Computed values

Ca4Ag2Zn (R-3m); r²SCAN; plasma frequency: 3.48 eV; rms Fermi velocity: 3.68 ×10⁵ m/s; resistivity times mean free path: 17.6 ×10⁻¹⁶ Ω m²; lowest plasma frequency: 3.44 eV; highest plasma frequency: 3.56 eV; resistivity times mean free path along best axis: 17.4 ×10⁻¹⁶ Ω m²